First-principles data

compound & symmetry & case & method & remark & result \\
\hline
Mo4 Ru1 & I4/m, #87 & - & r2SCAN & - & resistivity times mean free path, ρλ (along c) 5.518 10⁻¹⁶ Ω m² \\
Ag1 Cu1 In2 Ni2 & P3m1, #156 & -3% biaxial strain in the (11-20) plane & LDA & doubtful & energy relative to the unstrained cell 18.44 meV/atom \\
Al1 Bi1 O6 Sr2 & I4/m, #87 & - & r2SCAN & - & volume 12.5 Å³/atom \\
PdSiF6 & R-3m & - & PBEsol & - & density of states within about 0.2 eV of the Fermi level 1.388 states/eV per atom \\
chalcopyrite-type CuPN$_{2}$ & - & - & HSE06 & - & computed smallest direct gap 3.658 eV \\
Ag1 F2 Na1 & P2$_{1}$/m, #11 & +2% uniaxial strain along [100] & r2SCAN+D3(BJ) & - & computed smallest direct gap 1.804 eV \\
Al2 As3 In2 P1 & Cm, #8 & - & vdW-DF-cx & - & formation energy -0.31 eV/atom \\
As1 In4 P2 Sb1 & I$\bar{4}$2m, #121 & - & rVV10 & doubtful: it includes the strain energy of another functional's geometry & formation energy -0.14 eV/atom \\
Bi2 Ca1 Cu4 & R$\bar{3}$m, #166 & - & HSE06 & - & volume 20.0 Å³/atom \\
Re1 Se1 Te1 & Pm, #6 & - & PET-MAD-S 1.6 (machine-learned potential) & doubtful: it includes the strain energy of another functional's geometry & formation energy -0.05 eV/atom \\
Rh1 Sn1 & P6$_{3}$/mmc, #194 & - & HISS & - & computed band gap 0.00 eV \\
Ag2 Al1 Ca2 & Immm, #71 & - & PET-OMAD-S (machine-learned potential) & - & bulk modulus 51 GPa \\
Ga1 H4 Rb1 & F$\bar{4}$3m, #216 & +1% biaxial strain in the (111) plane, other dimensions held & HSE06 & - & computed smallest direct gap 6.098 eV \\
Ga1 Li1 Pt1 Zr1 & F$\bar{4}$3m, #216 & - & r2SCAN+D3(BJ)-ATM & - & volume 15.5 Å³/atom \\
Ga2 Mg1 N4 Sn1 & I$\bar{4}$2m, #121 & - & WC & - & formation energy -0.44 eV/atom \\
Ti2FeCoAl8 & I4/mmm & - & WC & - & density of states within about 0.4 eV of the Fermi level 0.458 states/eV per atom; spin polarisation near the Fermi level 10.37 %; largest spin moment on one atom 0.803 μB \\